DFT-PBEsol predicts that C₄NbSi₂Ta in P3m1 has a lattice constant a of 3.186 angstrom and a c-axis length of 11.05 angstrom.

DFT-PBEsol predicts that a cobalt atom occupying a nickel lattice site (Co_Ni) in GeNiPd in P4/nmm (12.5% Co) has a lattice constant a of 3.578 angstrom, a c-axis length of 6.221 angstrom, an average distance from the impurity site to the 8 nearest atoms of 2.432 angstrom and a relative variation of the volume per atom of -0.135 %.